Hg3Zn5S5Se3 (space group P3m1), neutral Hg vacancy (site 3 of 3), 48-atom cell
functional: r²SCAN+D4
remark: doubtful
net spin magnetic moment per cell: 0.216 μ_B
maximum site-projected spin moment: 0.050 μ_B

Co3AlSi5 (space group No. 15)
functional: DFT-PBEsol
K0: 180 GPa

BaAuNiSn2 (space group No. 129)
functional: SevenNet-l3i5 (machine-learned potential)
remark: without LO-TO splitting
highest optical phonon frequency at Γ: 150 1/cm

RbCl (space group No. 160), sulfur-on-chlorine substitution (S(Cl)) (site 2 of 2), x_S = 7.14%
functional: DFT-r2SCAN
computed largest spacing between adjacent energy levels near the Fermi level: 3.095 eV
experiment: undoped RbCl (Fm-3m): band gap = 8.29 eV

CuB4O7 (space group Cmcm), Al substituting for B (site 2 of 2), 1 in 16
functional: DFT-HSE06
computed gap between the highest occupied and lowest unoccupied levels: 3.929 eV
net spin magnetic moment per cell: 4 μ_B
maximum site-projected spin moment: 0.799 μ_B

Cd3HgZn2Se6 (space group No. 8), neutral selenium vacancy (V(Se)) (next to 1 Cd, 1 Hg and 2 Zn), 36 atoms per supercell
functional: revPBE0
computed largest spacing between adjacent energy levels near the Fermi level: 2.721 eV
computed gap between the highest occupied and lowest unoccupied levels: 2.721 eV

Ga3AlP3As (space group No. 6)
functional: DFT-HSE06
computed electronic band gap: 2.01 eV

Rh2Zn4GeSi (11-20) (space group No. 187), 8.1 Å thick
functional: optB88-vdW
remark: doubtful: the cells may differ in a second way, such as a distortion that only some of them made, so their differences needn't come from the stated change
density of states within about 0.2 eV of the Fermi energy: 0.278 states/eV per atom